Within DFT (PBE), WCrCuAl5 (P4/mmm) is found to have an E_form of -0.12 eV per atom.